Calculated properties

With PET-OMAD-S (machine-learned potential), we obtain for In7P5As2 (I-4m2) a softest optical mode frequency at q = 0 (negative if unstable) of 38.86 cm⁻¹.
Calculations on nickel oxide (NiO) (Fm-3m) (biaxially strained by -0.8% in the (001) plane) with DFT-r2SCAN (remark: not the ground state) yield a softest optical mode frequency at q = 0 (negative if unstable) of 237.4 cm⁻¹.
With PET-OMat-S (machine-learned potential), we obtain for HfCo3Si4 (Pm) (remark: doubtful: it relaxed to a cell whose proportions differ from the given one's by over 8%) a softest optical mode frequency at q = 0 (negative if unstable) of 95.93 cm⁻¹.
Calculations on Pd3CuSn2Sb6 (R-3) with MACE-MPA-0 (machine-learned potential) yield a softest optical mode frequency at q = 0 (negative if unstable) of 41.58 cm⁻¹.
Calculations on TiCr2Pt9 (P4/mmm) with MACE-MPA-0 (machine-learned potential) yield a softest optical mode frequency at q = 0 (negative if unstable) of 63.30 cm⁻¹.
Calculations on NbTa5Mo6 (Immm) with PET-OMat-S (machine-learned potential) yield a softest optical mode frequency at q = 0 (negative if unstable) of 108.0 cm⁻¹.
Calculations on LiYbRhSb (F-43m) with SevenNet-0 (machine-learned potential) yield a softest optical mode frequency at q = 0 (negative if unstable) of 87.84 cm⁻¹.
With DFT-PBEsol, we obtain for V5WRu4 (P4/mmm) a softest optical mode frequency at q = 0 (negative if unstable) of 66.00 cm⁻¹.
With PET-MAD-S 1.6 (machine-learned potential), we obtain for La4WAs2Te (P2/m) a softest optical mode frequency at q = 0 (negative if unstable) of -55.76 cm⁻¹.
With DFT-PBEsol, we obtain for Cs2LiCoF6 (P-3m1) a softest optical mode frequency at q = 0 (negative if unstable) of -67.51 cm⁻¹.
With r2SCAN+D3(BJ), we obtain for carbon disulfide (CS2) (P42/mnm) (at 3 gigapascals) a softest optical mode frequency at q = 0 (negative if unstable) of 86.53 cm⁻¹.
Calculations on Ru5Co2Ni5 (C2/m) with PET-OMat-S (machine-learned potential) yield a softest optical mode frequency at q = 0 (negative if unstable) of 127.1 cm⁻¹.
With DFT-PBEsol, we obtain for ZnSc2GeN4 (I-42m) a softest optical mode frequency at q = 0 (negative if unstable) of 158.2 cm⁻¹, a direction-averaged optical dielectric constant of 6.653, a direction-averaged n(0) of 2.579 and a birefringence Δn (ne − no) of -0.006.
With DFT-PBEsol, we obtain for YSc2InC (P4/mmm) a softest optical mode frequency at q = 0 (negative if unstable) of 105.0 cm⁻¹.
With PET-OMat-S (machine-learned potential), we obtain for Zn2N (P42/mnm) a softest optical mode frequency at q = 0 (negative if unstable) of 43.55 cm⁻¹.
Calculations on GdLi2Au3 (P4/mmm) with SevenNet-l3i5 (machine-learned potential) yield a softest optical mode frequency at q = 0 (negative if unstable) of 44.34 cm⁻¹.
With DFT-PBEsol, we obtain for LaFeO3 (Pm-3m) a softest optical mode frequency at q = 0 (negative if unstable) of 110.9 cm⁻¹.
Calculations on TiCu2Zn (P4/mmm) with MACE-MPA-0 (machine-learned potential) (remark: doubtful: it relaxed to a cell whose proportions differ from the given one's by over 8%) yield a softest optical mode frequency at q = 0 (negative if unstable) of 111.5 cm⁻¹.
Calculations on Ti3NbRu3Co (Amm2) with MACE-MPA-0 (machine-learned potential) yield a softest optical mode frequency at q = 0 (negative if unstable) of 102.6 cm⁻¹.
Calculations on CoPtAgCu (Pmm2) with SevenNet-0 (machine-learned potential) yield a softest optical mode frequency at q = 0 (negative if unstable) of 56.29 cm⁻¹.
With PET-OMat-S+D3(BJ) (machine-learned potential), we obtain for C18H10Te4 (P-1) (at 4.5 GPa) a softest optical mode frequency at q = 0 (negative if unstable) of 48.49 cm⁻¹.
Calculations on Cd2CoPtN (P4/mmm) with PET-OMat-S (machine-learned potential) yield a softest optical mode frequency at q = 0 (negative if unstable) of -37.04 cm⁻¹.
Calculations on Mn2CoPb3 (Cmmm) with PET-OMat-S (machine-learned potential) yield a softest optical mode frequency at q = 0 (negative if unstable) of 19.50 cm⁻¹.
With PET-OMAD-S (machine-learned potential), we obtain for B3Al4As6P (Imm2) a softest optical mode frequency at q = 0 (negative if unstable) of 50.40 cm⁻¹.
With MACE-MPA-0 (machine-learned potential), we obtain for Fe3MnNi8 (C2/m) a softest optical mode frequency at q = 0 (negative if unstable) of 124.3 cm⁻¹.
With SevenNet-l3i5 (machine-learned potential), we obtain for RbK2Yb3S6 (C2/m) a softest optical mode frequency at q = 0 (negative if unstable) of 48.49 cm⁻¹.
With DFT-HSE06, we obtain for V4C2SnPb (P-6m2) a softest optical mode frequency at q = 0 (negative if unstable) of 58.42 cm⁻¹.
Calculations on Ta7Mo (P4/mmm) with SevenNet-0 (machine-learned potential) yield a softest optical mode frequency at q = 0 (negative if unstable) of 61.25 cm⁻¹.
With DFT-PBEsol, we obtain for Cs2CdClI3 (Immm) a softest optical mode frequency at q = 0 (negative if unstable) of 21.27 cm⁻¹.
Calculations on C18H8N4O2 (P21/c) (at 1 gigapascals) with MACE-MPA-0+D3(BJ) (machine-learned potential) (remark: doubtful: it relaxed to a cell whose proportions differ from the given one's by over 8%) yield a softest optical mode frequency at q = 0 (negative if unstable) of 32.60 cm⁻¹.
With SevenNet-l3i5+D3(BJ) (machine-learned potential), we obtain for C46H26Br6N8O12 (P-1) (at 1.5 gigapascals) a softest optical mode frequency at q = 0 (negative if unstable) of 12.41 cm⁻¹.
With SevenNet-l3i5 (machine-learned potential), we obtain for Re3FePdNi3 (P4mm) a softest optical mode frequency at q = 0 (negative if unstable) of 33.85 cm⁻¹.